Calculated properties

With r²SCAN, we obtain for the neutral Ni vacancy (site 5 of 6) in monoclinic Pt$_{2}$Ni$_{6}$Ge$_{3}$Si$_{5}$ [No. 6] (32-atom cell, from the pure elements) a defect formation energy of 1.6 eV. With LDA, we obtain for orthorhombic WCoPt$_{2}$ [No. 63] (remark: doubtful: it includes the strain energy of another functional's geometry) an energy of formation of -0.2 eV per atom. With PET-OMat-S (machine-learned potential), we obtain for CrPd2Au6 [C2/m] (remark: not the ground state) a shear modulus (Hill average) of 31.39 GPa, a Young's modulus (Hill average) of 86.45 GPa, a Poisson's ratio (Hill average) of 0.377, a longitudinal speed of sound in a polycrystal of 3.179 km/s, a transverse speed of sound in a polycrystal of 1.413 km/s and an elastic Debye temperature of 184.7 K. Calculations on trigonal Sb$_{4}$Te$_{3}$SeBr$_{4}$ [No. 156] with SCAN+rVV10 yield an energy of formation of -0.5 eV per atom. Calculations on a substitutional Pb impurity at the Ti site in ilmenite-type nickel(II) titanate (1 in 8) with LDA (remark: not the ground state) yield a net spin moment of the cell of 16 μB and a largest spin moment on one atom of 1.500 μB. Calculations on O substituting for F in CsIF6 [R-3] (1 in 18) with HSE yield a calculated widest gap near the Fermi level of 3.518 eV, a calculated gap between filled and empty levels of 1.943 eV, a net spin moment of the cell of 1 μB and a largest spin moment on one atom of 0.240 μB. With PET-MAD-S 1.6 (machine-learned potential), we obtain for the (11$\bar{2}$0) rhombohedral Hg$_{4}$ZnSe$_{2}$Te$_{3}$ surface [No. 160] (8.9 Å film) a surface energy of 0.1 J/m². With r²SCAN, we obtain for Bi substituting for V in VSi2 [P3212] (1 in 9) a substitution energy of 7.7 eV. Calculations on a substitutional Cd impurity at the Sb site in orthorhombic HfPdSb [No. 62] (1 in 8) with LDA yield a density of states within about 0.4 eV of the Fermi level of 0.443 states/eV per atom. With HSE, we obtain for the (110) monoclinic NbW$_{4}$ surface [No. 12] (8.5 Å film) a work function of 4.5 eV. Calculations on the (11$\bar{2}$0) rhombohedral ZrHgS$_{2}$ surface [No. 166] (7.2 Å film) with GGA-PBEsol yield an ionization potential of 4.7 eV. With optB88-vdW, we obtain for the (10$\bar{1}$1) rhombohedral PtCu$_{6}$ surface [No. 166] (3.5 Å film) (remark: doubtful: it includes the strain energy of another functional's geometry) a surface energy of 1.6 J/m².